When an Al<sub>Hf</sub>-W<sub>Hf</sub> pair in monoclinic hafnia in P2<sub>1</sub>/c (ground-state configuration in each charge state) is calculated with DD-r2SCAN (remark: the supercell may bias an open shell's anisotropy; not checked against measurements), the rate of change of the formation energy with equibiaxial tensile strain in (001), charge -1, Fermi level at the top of the valence band is 201 meV/% and the strain derivative of the defect formation energy under uniaxial tension along [100], charge state -1, Fermi level at the VBM is -11 meV/%.
When a P<sub>Si</sub>-S<sub>O</sub> pair in α-quartz silica in P3<sub>2</sub>21 (ground-state configuration in each charge state) is calculated with HSE06 (remark: the pair may not be bound; the supercell may bias an open shell's anisotropy; not checked against measurements), the rate of change of the formation energy with equibiaxial tensile strain in (001), charge +2, Fermi level at the top of the valence band is 19 meV/%, the strain derivative of the defect formation energy for uniaxial stress along [100] (tensile strain positive), charge state +2, E<sub>F</sub> at the VBM, minimum over defect orientations is -16 meV/% and the strain coefficient of the formation energy (tension positive) for uniaxial loading along [100] with free lateral relaxation, most positive over orientations, charge +2, Fermi level at E<sub>V</sub> is 37 meV/%.
We ran HSE06 on a N<sub>O</sub>-N<sub>O</sub> pair in m-zirconium dioxide (ground-state configuration in each charge state) (remark: the supercell may bias an open shell's anisotropy; not checked against measurements) and found that its rate of change of the formation energy with equibiaxial tensile strain in (001), charge +3, Fermi level at the top of the valence band is 10 meV/% and its strain derivative of the defect formation energy under uniaxial tension along [100], charge state +3, Fermi level at the VBM is 33 meV/%.
We ran HSE06 on a Ge<sub>Al</sub>-V<sub>Al</sub> pair in α-aluminum oxide in R-3c (ground-state configuration in each charge state) (remark: the supercell may bias an open shell's anisotropy; not checked against measurements) and found that its rate of change of the formation energy with equibiaxial tensile strain in (001), charge -1, Fermi level at the top of the valence band is -126 meV/%, its strain derivative of the defect formation energy for uniaxial stress along [100] (tensile strain positive), charge state -1, E<sub>F</sub> at the VBM, minimum over defect orientations is -56 meV/% and its strain coefficient of the formation energy (tension positive) for uniaxial loading along [100] with free lateral relaxation, most positive over orientations, charge -1, Fermi level at E<sub>V</sub> is -32 meV/%.